| compound | symmetry | system | functional | remark | surface energy [J/m²] |
|---|---|---|---|---|---|
| CaAg2TeSe4 | Imma | (110) surface, 8.5 Å film | PET-OMAD-S (machine-learned potential) | - | 0.29 |
| Sn2Pd4Ca | I4/mcm | (101) face, d_slab = 5.8 Å | optPBE-vdW | doubtful: it includes the strain energy of another functional's geometry | 0.99 |
| Ni4Si | I4/m | (110) face, d_slab = 7.7 Å | HSE06 | doubtful: it includes the strain energy of another functional's geometry | 2.36 |
| Ni2Ir | I4/mmm | (001) face, d_slab = 15.4 Å | HSE06 | doubtful: it includes the strain energy of another functional's geometry | 2.22 |
| YRh2B2C | I4/mmm | (100) surface, 3.7 Å film | PET-OMAD-S (machine-learned potential) | - | 1.91 |
| Ni3Pt | I4/mmm | (100) face, d_slab = 5.4 Å | HSEsol | doubtful: it includes the strain energy of another functional's geometry | 1.91 |
| SnCu2LaSb | P4/nmm | (110) face, d_slab = 6.6 Å | PBEsol | doubtful: the cells may differ in a second way, such as a distortion that only some of them made, so their differences needn't come from the stated change | 0.98 |
| In2AgAuNi | P3m1 | (11-20) face, d_slab = 8.8 Å | HISS | doubtful: it includes the strain energy of another functional's geometry | 0.91 |